WCl6 adsorption complex on clean Ru(0001), associative (non-dissociative) adsorption at 0.99 nm⁻² by vdW-DF2 (remark: the same calculation in r2SCAN+rVV10 missed its lab check; at best metastable, as a reacted form is lower in r2SCAN+rVV10) -> adsorption energy (negative if bound) -2.07 eV
3-hexyne adsorbed on α-cristobalite SiO2(101) with 2.4 OSiMe3 and 2.4 OH per nm², coverage 0.61 per nm², intact by ωB97M-V//r²SCAN+rVV10 (remark: not checked against measurements; distant slab atoms move, so it may depend on the cell's size; one of several forms of this termination; at best metastable, as a reacted form is lower in r2SCAN+rVV10) -> adsorption energy (negative if bound) -0.83 eV
Si2H6 adsorbed on the clean α-Al2O3(0001) surface, associative (non-dissociative) adsorption at 0.73 nm⁻² by ωB97M-V//r²SCAN+rVV10 (remark: not checked against measurements; at best metastable, as a reacted form is lower in r2SCAN+rVV10) -> adsorption energy (negative if bound) -0.81 eV
HCOOH adsorbed on bare monoclinic ZrO2(-111), coverage 0.75 per nm², intact by rev-vdW-DF2//r²SCAN+rVV10 (remark: at best metastable, as a reacted form is lower in r2SCAN+rVV10) -> adsorption energy (negative if bound) -1.22 eV